[PBEsol] Pd3Si-terminated Fe2P-type Pd2Si(0001) / 7 atomic planes of Ta-terminated rock-salt TaN(111) / Pd3Si-terminated Fe2P-type Pd2Si(0001) junction, listed from the bottom up, matched at 1:4:1 surface cells, strained by up to 2.7%, each crystal's close-packed rows turned from the last one's by 9° then 9°, the two leads aligned (remark: the same calculation in r2SCAN missed its lab check; an idealized interface; a layer is distorted or partly rebuilt; a lower structure may exist): work of adhesion at the bottom Pd₂Si/TaN interface = 4.38 J/m^2, work of adhesion at the upper TaN/Pd₂Si interface = 4.38 J/m^2